We ran derived from first-order quasi-harmonic phonons in HSE06 (with r2SCAN's k-mesh correction) on monoclinic YScSiO₅ in C2/c and found that its mean linear CTE (300–1000 K) mismatch with 5 × 10⁻⁶/K (HSE06) is 1.8 ×10⁻⁶ K⁻¹.

When orthorhombic HfO₂ in Pbca is calculated with derived from first-order quasi-harmonic phonons in HSE06 (with r2SCAN's k-mesh correction), the mean linear CTE (300–1000 K) mismatch with 5 × 10⁻⁶/K (HSE06) is 1.5 ×10⁻⁶ K⁻¹.